Computed values

- monoclinic ZrIn3Sc2CuNa4S12 (P2/m): r2SCAN+rVV10 density 3.78 g/cm^3, energy above the lowest-energy combination of other phases 25 meV atom⁻¹, cohesive energy 4.37 eV per atom
- monoclinic Ti4CrO11 (P2_1/m): DFT-HSE06 calculated band-gap energy 2.29 eV
- Sc2As (Ccce): DFT-r2SCAN density 4.37 g/cm^3, energy above the lowest-energy combination of other phases 124 meV atom⁻¹, cohesive energy 4.62 eV per atom, electronic DOS g(EF) 0.62 per eV per atom
- rhombohedral B6PoO12 (R-3): r2SCAN+rVV10 bulk modulus B0 28 GPa
- monoclinic Ti3B8O6N8 (P2_1): DFT-r2SCAN V/N 10.1 Å³/atom
- rhombohedral V2Al7Be2CsO18 (R-3m): DFT-r2SCAN magnetization M 0.00 μB per atom
- hexagonal Ga2IrHf6 (P-62m): RPBE (remark: −2.66 eV on another face) E_ads of CO (RPBE) -3.05 eV
- orthorhombic AlLaSrBaSe5 (Fmmm): r2SCANh calculated band-gap energy 2.18 eV
- orthorhombic TiAlSbO6 (Pnc2): DFT-r2SCAN bulk modulus B0 228 GPa
- NaAlGeTe4 (I-4): r2SCAN+rVV10 formation energy -0.45 eV per atom
- Be4Nb4N7 (P63/m): DFT-r2SCAN magnetization M 0.00 μB per atom
- hexagonal Sc2CO(10-10) slab (P-6m2): DFT-r2SCAN (remark: on the ScC side of (10−10), N next to Sc, H to C and Sc) r2SCAN activation energy for dissociation of adsorbed NH3 0.30 eV, NH3 dissociation TS energy (r2SCAN) -0.8 eV
- trigonal Sn2Ta3Hf3C4 (P-3m1): DFT-r2SCAN weighted surface energy of the Wulff shape 1.76 J/m2, ECS flatness 1.03, Wulff shape elongation 1, sphericity Ψ of the equilibrium particle shape 0.92, nanoparticle formation energy (size 5 nm) -0.503 eV per atom
- orthorhombic NiMg5Nd (Cmcm), compare: mixture: BEEF-vdW against the same mixture BEEF-vdW energy relative to the mixture of competing phases -5 meV atom⁻¹
- GeO(OH)2 (P21): r2SCAN+rVV10 formation energy -1.44 eV per atom
- Th3Ni13B2 (P6/mmm), (0001) surface: DFT-r2SCAN (remark: on the ThNi2 side of (0001), N next to Th, H to Ni and Th) r2SCAN activation energy for dissociation of adsorbed NH3 0.79 eV, NH3 dissociation TS energy (r2SCAN) -0.03 eV, DFT-r2SCAN energy of side-by-side NH3 dissociation products -0.93 eV
- orthorhombic CoCeGe2 (Cmcm): DFT-r2SCAN formation energy -0.63 eV per atom
- rhombohedral In2Zr3C2(0001) slab (R-3m): DFT-r2SCAN work function Φ 4.23 eV
- monoclinic Pd7CuO12 (P2/m): DFT-r2SCAN calculated band-gap energy 0.00 eV
- Ta2CN (P63/mmc): DFT-r2SCAN bulk modulus B0 329 GPa
- cubic La2NaSb3O11 (Pn-3): DFT-HSE06 calculated smallest valence-to-conduction band separation at the same k-point 2.69 eV
- rhombohedral NbNaTe2 (R3m): r2SCAN+rVV10 G 34 GPa, Young modulus 83 GPa
- Zn3TeI4 (I-4m2): r2SCAN+rVV10 V/N 34.2 Å³/atom
- hexagonal CuBa (P6_3/mmc): DFT-r2SCAN V/N 35.9 Å³/atom
- tetragonal GaCoNb4 (P4/nbm): DFT-r2SCAN formation energy -0.18 eV per atom
- triclinic InZn3LiS5 (P1): r2SCAN+rVV10 V/N 20.5 Å³/atom
- monoclinic HfAs2O7 (C2): DFT-r2SCAN density 5.19 g/cm^3, energy above the lowest-energy combination of other phases 8 meV atom⁻¹, cohesive energy 5.24 eV per atom
- tetragonal Zr2PbN2 (P4/nmm): DFT-r2SCAN formation energy -1.39 eV per atom
- trigonal Cu2Se (P-3m1): DFT-PBEsol magnetization M 0.00 μB per atom
- CsBa2La18Cu32Au6 (R-3m): DFT-r2SCAN (remark: the magnetic order is undecided) maximum local magnetic moment 0.11 Bohr magnetons, net magnetization 0.01 T, absolute spin polarisation at the Fermi level 0.00 %
- rhombohedral V2Sr3O8(10-11) slab (R-3m): DFT-r2SCAN (remark: about 1.9 eV more on a face of like energy; the crystal distorts in a learned potential) electron affinity at the semilocal level 1.18 eV, ionization energy (IE) calculated with a semilocal XC functional 5.28 eV
- monoclinic GaFe3Mn(011) slab (P2_1/m): DFT-r2SCAN work function Φ 3.95 eV